Task: estimate the MACE-MPA-0 (machine-learned potential) result for NaInAsH (space group P6_3mc) (remark: without LO-TO splitting).
Answer: highest optical phonon frequency at Γ 1335 cm-1

Q: What does r²SCAN+rVV10 give for W4Mo3 (space group I4/mmm) (-1% uniaxial strain along [110]) (remark: doubtful)?
A: The electronic DOS in a window of about ±0.2 eV centered on the Fermi energy is 0.442 states/eV per atom.

Task: estimate the CAM-B3LYP result for Al5PSb4 (space group I-4) (at 3 GPa).
Answer: calculated min. direct gap 4.712 eV

Q: What does DFT-r2SCAN give for NaCoRhF6 (space group P312)?
A: The mean atomic volume is 13 Å³/atom.